## Bi10NbZrLa6 (space group No. 162)
GGA-PBEsol results
formation energy per atom: -0.82 eV atom⁻¹